First-principles data

With HSE06 hybrid DFT, we obtain for Nb₆CuAg₃ in Amm2 a density of states within about 0.4 eV of the Fermi level of 0.484 states/eV per atom and an energy of mixing from Nb3Cu2 and Nb3Ag2 in the I4/mmm structure of 12.71 meV/atom.
Calculations on Sc₂TiNb₃Mo₃Ga₃ in Cmm2 with r2SCAN meta-GGA yield a density of states within about 0.4 eV of the Fermi level of 0.596 states/eV per atom, a highest zone-centre vibration of the computed cell of 284.2 cm⁻¹ and an energy of mixing from TiNbMoGa and ScNbMoGa in the P4mm structure of 7.966 meV/atom.